Task: estimate the r2SCAN meta-GGA result for the (110) facet of Nb8V (space group No. 139).
Answer: WF 4.62 eV

Q: What does r2SCAN meta-GGA give for TiVB3 (space group Cmcm)?
A: The atomic volume is 8.7 Å^3/atom.

Task: estimate the r2SCAN meta-GGA result for Pt2Sn3 (space group P63/mmc).
Answer: enthalpy of formation -0.51 eV atom⁻¹

Q: What does Boltzmann equation in r2SCAN+rVV10 give for tantalum tetraiodide (TaI4) (space group No. 12)?
A: The wave-like tunneling fraction of the lattice thermal conductivity at room temperature from the Boltzmann transport equation with r2SCAN is 4.80 %, the κ_L,max/κ_L,min at room temperature (r2SCAN, BTE) is 6.51, the lowest directional κ_L at room temperature (r2SCAN, phonon BTE) is 0.52 W/(m·K), the mean relative phonon linewidth at room temperature (BTE, r2SCAN) is 1.77 % and the r2SCAN BTE lattice thermal conductivity at room temperature, averaged over x, y and z is 1.52 W/(m·K).